[r2SCAN+rVV10] SeO2(100) on trigonal SiO2(10-10): shortest distance across the interface = 1.64 Å
[r2SCAN+rVV10] NaCl(100) on AlSb(100): work of separation = 0.244 J m-2, shortest distance across the interface = 2.46 Å, potential step due to the interface dipole = -2.11 eV
[r2SCAN] yttrium copper silicide (YCu2Si2) (space group I4/mmm), (102)-oriented surface: surface formation energy = 1.59 J m-2
[r2SCAN+rVV10] P42/nmc ZrO2(100) on Fm-3m Li3Sb(110): work of separation = 1.31 J m-2, shortest distance across the interface = 1.88 Å, potential step due to the interface dipole = -1.94 eV
[HSE06 + SOC] In0.8125Ga0.1875P/In0.5625Ga0.4375As on In0.5625Ga0.4375As(001): CBO (second layer − the first layer) = -0.387 eV, VBO (first layer − the second layer) = -0.362 eV, calculated E_g(first layer) = 1.35 eV, calculated E_g(second layer) = 0.596 eV
[HSE06 with r2SCAN's spin-orbit shift] bilayer with In2Se3-tet on top of SbI3: calculated E_g(bottom layer) = 2.42 eV, calculated E_g(top layer) = 1.50 eV
[r2SCAN+rVV10] Hf3Si2(110) on KZnF3(110) (remark: this method failed a lab check: work of separation): work of separation = 2.32 J m-2
[r2SCAN+rVV10 with HSE06 band edges] NaCl(100)/KI(100) interface: VBO (film − the substrate) = -1.74 eV, CBO (film − the substrate) = 0.235 eV
[r2SCAN+rVV10] Pt2Mo-type VNi2 (space group Immm): work of adhesion to the MgO(001) surface from r2SCAN with the rVV10 van der Waals correction = 1.07 J m-2, interfacial energy with MgO(001) (r2SCAN+rVV10) = 3.02 J m-2, wetting ratio with the (001) surface of MgO calculated using r2SCAN with rVV10 nonlocal correlation = 0.19
[HSE06 with spin-orbit coupling where it matters, at 300 K] zinc monoselenide: electron density-of-states effective mass (HSE06) = 0.14 mₑ
[HSE06 + SOC] InAs–InGaAs (62.5% In) heterointerface grown on InP(001): CBO (second layer − the first layer) = 0.103 eV, VBO (first layer − the second layer) = 0.115 eV, calculated E_g(first layer) = 0.319 eV, calculated E_g(second layer) = 0.536 eV
[r2SCAN] niobium gallium carbide (Nb3GaC) (space group Pm-3m): formation enthalpy = -0.20 eV atom⁻¹
[r2SCAN+rVV10] MoSi2(101) on P2O5(100), lattice match 2 (remark: this method failed a lab check: work of separation): work of separation = 0.149 J m-2
[r2SCAN] potassium yttrium fluoride (KY3F10) (space group Fm-3m): magnetic moment per atom = 0.00 μ_B/atom
[r2SCAN+rVV10 with HSE06 band edges] TlF(100)/Cu3VS4(110) interface: VBO (film − the substrate) = -1.77 eV, CBO (film − the substrate) = -0.274 eV
[r2SCAN] intermetallic BaIn6Sn (space group P4/mmm), (101)-oriented surface: surface formation energy = 0.51 J m-2
[r2SCAN+rVV10 with HSE06 band edges] NaYS2(10-14) contacted by ScRh3(110), lattice match 2 (remark: this method failed a lab check: a barrier's change between two metals on one substrate): Schottky barrier to the conduction band = 1.00 eV, Schottky barrier to the valence band = 2.18 eV
[r2SCAN+rVV10] monolayer PdSe2 on Al(111) (remark: the sheet didn't stay whole): ideal work of separation (unrelaxed) = 1.96 J m-2, vertical separation d_z at the interface = 2.26 Å, work function Φ of the contact = 4.12 eV, E_vac(with sheet) − E_vac(without sheet) = 0.948 eV
[r2SCAN+rVV10 with HSE06 band edges] GdInO3(11-20)/LaSeF(10-12) interface (remark: 4f levels left out): VBO (film − the substrate) = -1.61 eV, CBO (film − the substrate) = -0.513 eV
[r2SCAN+rVV10] calcium zirconium antimonide (CaZrSb) (space group P4/nmm): work of adhesion to the MgO(001) surface from r2SCAN with the rVV10 van der Waals correction = 0.59 J m-2
[r2SCAN+rVV10] SnO2(100) on MgSb2O6(100): work of separation = 3.22 J m-2, shortest distance across the interface = 2.00 Å, potential step due to the interface dipole = -0.00360 eV
[r2SCAN+rVV10] YVO4(100) with an Au(111) overlayer: film–substrate separation = 2.25 Å
[r2SCAN+rVV10 with HSE06 band edges] InGaAs2(100) [zincblende (110)]/Ba2PbO4(001) interface: VBO (film − the substrate) = 2.08 eV, CBO (film − the substrate) = 0.227 eV
[HSE06 + SOC] In0.625Ga0.375As/In0.25Al0.75As0.875P0.125 on InP(001): CBO (second layer − the first layer) = 0.811 eV, VBO (first layer − the second layer) = 0.360 eV, calculated E_g(first layer) = 0.536 eV, calculated E_g(second layer) = 1.71 eV